Calculated properties

Compound  Space group  System  Theory  Remark  Result  observed
Mg2SrS3  P-3m1  -  DFT-PBEsol  -  static dielectric constant 14.8  -
RuCuBi2O6  R3  at a pressure of 4 GPa  DFT-HSE06  not the ground state; doubtful  volume 12.7 Å³/atom  -
InSb  Cmcm  under biaxial strain of +2.4% in the (010) plane  SevenNet-0 (machine-learned potential)  doubtful  energy relative to the unstrained cell 6.667 meV/atom; mean in-plane stress, positive in tension 1.424 GPa  -
ZrCu3NiGa  R3m  -  DFT-HSE06  doubtful: the cell and its end members may not have kept one structure  energy of mixing from ZrNi4Ga and ZrCu4Ga in the F-43m structure -61.70 meV/atom  -
HfZr2O6  P-31m  -  TASK  doubtful  electron effective mass 1.24 m_e  -
YIr2B2C  I4/mmm  -  DFT-r2SCAN  -  formation energy -0.66 eV/atom  -
GaRh3  I4/mmm  -  DFT-r2SCAN  -  resistivity from phonons at 300 K (in the basal plane) 25.79 μΩ cm; resistivity from phonons at 300 K (along c) 37.83 μΩ cm; electron-phonon coupling constant λ 0.219; electrons' mean free path at 300 K 8.377 nm  -
NaLi2LaSb2  P-3m1  -  DFT-PBEsol  -  computed band gap 0.24 eV  -
LiSrCuF6  P312  +0.75% uniaxial strain along [1-100]  DFT-HSE06  -  lowest optical phonon at the zone centre (negative if imaginary) 94.62 cm⁻¹  -
Cs2Na2OAt2  I4/mmm  -  PET-MAD-S 1.6+D3(BJ) (machine-learned potential)  -  elastic constant C11 20.93 GPa; elastic constant C12 20.85 GPa; elastic constant C13 2.90 GPa; elastic constant C33 25.62 GPa; elastic constant C44 3.14 GPa  -
MgTaVO2F8  Cm  -  HSE06+D3(BJ)  -  lowest optical phonon at the zone centre (negative if imaginary) 50.91 cm⁻¹  -
SrCaPd2O6  Amm2  -  DFT-PBEsol  doubtful  hole mass (harmonic mean over directions) 2.166 m_e  -
SiGe9  I-4m2  -1.6% uniaxial strain along [110]  Tersoff (force field)  -  energy relative to the unstrained cell 2.070 meV/atom; uniaxial stress, positive in tension -1.838 GPa  -
wurtzite BP  -  uniaxially strained by -3.6% along [0001]  DFT-PBEsol  -  lowest optical phonon at the zone centre (negative if imaginary) 195.3 cm⁻¹; mean electronic relative permittivity 9.262; long-wavelength refractive index (mean over directions) 3.043; birefringence (extraordinary less ordinary index) 0.028  unstrained BP (F-43m): refractive index 3.25 (at 589 nm); unstrained BP (zincblende, F-43m): electronic permittivity 8.6
AgCdSeF  P4/nmm  with the lattice vectors of AgPbSeF  DFT-PBEsol  -  density of states within about 0.2 eV of the Fermi level 0.158 states/eV per atom  -
CaYGe2  Amm2  with the lattice vectors of CaYSi2  HSEsol  -  computed band gap 0.00 eV  -